formula; system; method; remark; result
amorphous Al2O3 with a surface fluorine density of 7.2 nm⁻²; "surface Al atom (bonded to 2 F and O, and to 2 F of the adsorbate; level with the adsorbate-free surface's top heavy atom) beside reacted MoF6 (turned into F6MoO (with O from the slab, on Al)), adsorbate coverage of 0.90 per nm²"; r²SCAN ΔSCF on r²SCAN+rVV10 geometries; "its lab check passed, but had no case like this; one small patch, and a learned potential made the glass; the surface is metastable, as it has a lower form; other products may be lower"; "Al 2p3/2 relative binding energy (substrate line set to zero) 0.61 eV; initial-state contribution to the Al 2p3/2 core-level shift relative to the substrate peak -0.09 eV; ΔBE_final(Al 2p3/2) vs. substrate peak 0.70 eV"
bare (110) face of RuAl; "surface Al atom (bonded to 6 Ru and 2 Al, and to O of the adsorbate; 0.2 Å above the adsorbate-free surface's top heavy atom) beside reacted AlMe2(OiPr) (split into C4H10AlO (on Al and Ru) and CH3 (on Ru)), adsorbate coverage of 1.00 per nm²"; r²SCAN ΔSCF on r²SCAN+rVV10 geometries; "its lab check passed, but had no case like this; other products may be lower"; "Al 2p3/2 relative binding energy (substrate line set to zero) 0.71 eV; initial-state contribution to the Al 2p3/2 core-level shift relative to the substrate peak 0.74 eV; ΔBE_final(Al 2p3/2) vs. substrate peak -0.03 eV"
bare (110) face of NiAl; "surface Al atom (bonded to 6 Ni and 4 Al, and to Se of the adsorbate; level with the adsorbate-free surface's top heavy atom; one of 2 alike) beside reacted H2Se (split into Se (on Al and Ni) and 2 × H (on Ni)), adsorbate coverage of 1.08 per nm²"; PBEsol ΔSCF on r²SCAN+rVV10 geometries; "its lab check passed, but had no case like this; other products may be lower"; Al 2p3/2 relative binding energy (substrate line set to zero) 0.36 eV
bare (10-10) face of AlN; "surface Al atom (bonded to 3 N, and to Cl of the adsorbate; level with the adsorbate-free surface's top heavy atom; Al-N 1.85 to 1.91 Å, Al-adsorbate Cl 2.34 Å; one of 2 alike) beside reacted AlCl3 (split into AlCl2 (on Al and N) and Cl (on Al)), adsorbate coverage of 1.08 per nm²"; HSE06 ΔSCF on r²SCAN+rVV10 geometries; "its lab check passed, but had no case like this; other products may be lower"; Al 2p3/2 relative binding energy (substrate line set to zero) 1.28 eV